Computed values

At the r2SCAN level, the point defect Vac(N) in AlN (overall spin moment 1 μB when the defect charge is 0, 0 μB when it is -1) (remark: the spin is unsure; a lower electronic state was found; such values missed their lab check) shows a relaxation energy in charge state 0, from the equilibrium geometry of charge state -1 of 0.83 eV, a Huang–Rhys factor in charge state 0, starting from the geometry of charge state -1 of 15, an effective harmonic phonon energy of the q = 0 potential energy curve in the 0/-1 configuration coordinate diagram of 48 meV, a relaxation energy in charge state -1, from the equilibrium geometry of charge state 0 of 0.80 eV, a Huang–Rhys factor in charge state -1, starting from the geometry of charge state 0 of 14 and an effective harmonic phonon energy of the q = -1 potential energy curve in the 0/-1 configuration coordinate diagram of 50 meV. According to r2SCAN, an N vacancy close to the SiO₂/GaN interface for the two polar orientations of GaN (1.3 Å into the GaN from interface 1, the Ga face, (0001), of GaN against SiO2, at a site bonded to 4 Ga, Fermi level at the VBM of GaN, against N2 molecules) (remark: one site in one model; not checked against measurements) has a defect formation energy in charge state -2 of 9.14 eV and a defect formation energy in charge state -3 of 12.70 eV.